Simulation summary

Compound & Symmetry & Case & Functional & Remark & Result \\
\hline
monoclinic Ag₃CuSb₄ & #8 & - & r²SCAN & - & density of states within about 0.4 eV of the Fermi level 0.412 states/eV per atom \\
tetragonal InPdTi₂ & #123 & neutral Cᵢ center, 32-atom simulation cell & v2-sregTM & doubtful: the average over energy may be far from the value at the Fermi level itself, and can even change the other way & density of states within about 0.4 eV of the Fermi level 1.096 states/eV per atom \\
trigonal WTa₂CN₂ & #156 & - & PBEsol & - & density of states within about 0.4 eV of the Fermi level 0.139 states/eV per atom \\
CdPbAsSb & Cc & - & r2SCAN+rVV10 & - & density of states within about 0.4 eV of the Fermi level 0.127 states/eV per atom \\
tetragonal CuNi₄Pt₅ & #123 & - & AM05 & - & density of states within about 0.4 eV of the Fermi level 1.624 states/eV per atom; largest spin moment on one atom 0.000 μB \\
trigonal MoVTa₂C₂ & #156 & neutral Cᵢ center, 24-atom simulation cell & r2SCAN+SOC & - & density of states within about 0.4 eV of the Fermi level 0.412 states/eV per atom \\
Ti4BiN2S & P-6m2 & Zr substituting for Ti (site 1 of 2), 1 in 16 & AM05 & - & density of states within about 0.4 eV of the Fermi level 0.533 states/eV per atom \\
orthorhombic SnGe₃ & #63 & - & SG4 & - & density of states within about 0.4 eV of the Fermi level 0.073 states/eV per atom \\
Ca2Pt3Sn & R-3m & Fe substituting for Pt, 1 in 12 & PBEsol & - & density of states within about 0.4 eV of the Fermi level 0.521 states/eV per atom; spin polarisation near the Fermi level -14.32 %; net spin moment of the cell 2.362 μB; largest spin moment on one atom 2.521 μB \\
monoclinic VBa₂S₄ & #11 & Nb(V) center, substituted fraction x = 1/4 & r²SCAN & - & density of states within about 0.4 eV of the Fermi level 0.237 states/eV per atom; spin polarisation near the Fermi level 97.64 %; net spin moment of the cell 4 μB; largest spin moment on one atom 1.483 μB \\
trigonal Ni₂CoV₃Si₃ & #156 & neutral Va(Ni) center (next to 1 Si and 7 V), 36-atom simulation cell & PBEsol & - & density of states within about 0.4 eV of the Fermi level 0.920 states/eV per atom; spin polarisation near the Fermi level 1.34 %; net spin moment of the cell 2.296 μB; largest spin moment on one atom 1.167 μB \\
monoclinic Al₄NiPt₄Ru₃ & #8 & neutral v(Al) center (next to 3 Al, 4 Pt and 3 Ru), 36-atom simulation cell & PBEsol & - & density of states within about 0.4 eV of the Fermi level 0.789 states/eV per atom \\